When RuPtO4 (space group Cmmm) (+1% uniaxial strain along [010]) is calculated with PBEsol, the volume is 11 Å³/atom.
When Hf4ZrC5 (space group I4/mmm) (+1.5% biaxial strain in the (001) plane) is calculated with PBE, the strain normal to the (001) plane is -0.580 %.
We ran PBE on α-sodium disulfide (biaxially strained by -1% in the (0001) plane) and found that its hole mass (harmonic mean over directions) is 1.059 m_e, its energy relative to the unstrained cell is 1.258 meV/atom and its mean in-plane stress, positive in tension is -0.678 GPa.
We ran PBE+D3(BJ) on MoWS2Te2 (space group No. 6) (+0.8% strain applied along the [010] axis) and found that its volume is 21 Å³/atom.
When GaCoHf (space group No. 189) (under biaxial strain of -4.5% in the (10-10) plane, other dimensions fixed) is calculated with SevenNet-l3i5 (machine-learned potential), the energy relative to the unstrained cell is 67.20 meV/atom and the mean in-plane stress, positive in tension is -17.17 GPa.
We ran LDA on NiCo2Fe (space group No. 123) and found that its volume is 10 Å³/atom.
We ran r2SCAN on K2TaNbO6 (space group P4/mmm) and found that its formation energy is -2.8 eV/atom.
When Nb2O5 (space group P21/m) is calculated with MACE-MPA-0 (machine-learned potential) (remark: doubtful: it includes the strain energy of another functional's geometry), the energy relative to the C2/c structure is 47.41 meV/atom.
When ScGa2AlO6 (space group P4/mmm) (at 6 GPa) is calculated with PBEsol, the density of states within about 0.2 eV of the Fermi level is 0.575 states/eV per atom.
When rhombohedral perovskite potassium niobate (-1% strain applied along the [11-20] axis) is calculated with RPBE, the calculated band gap is 2.0 eV.
When Mo3WTe8 (space group No. 187) (uniaxial [11-20] strain of -3%, laterally clamped) is calculated with HSE06@PBE, the calculated band gap is 1.0 eV.
We ran PBE on gamma''-Ni3Nb (space group No. 139) (remark: doubtful) and found that its resistivity times mean free path, ρλ (along c) is 19.79 10⁻¹⁶ Ω m².
When Cd3SeTe2 (space group Imm2) (-1.5% biaxial strain in the (010) plane) is calculated with HSE06@PBE, the calculated band gap is 1.2 eV.
When Ta4Se5S3 (space group No. 8) is calculated with r2SCAN+D3(BJ), the mean distance from the Ta site to its 6 nearest neighbours is 2.547 Å.
When Al4PAsSb2 (space group No. 156) is calculated with PET-MAD-S 1.6 (machine-learned potential), the lowest optical phonon at the zone centre (negative if imaginary) is 47.21 cm⁻¹.
When PtNi2Fe (space group No. 47) is calculated with PET-OMat-S (machine-learned potential), the formation energy is -0.1 eV/atom.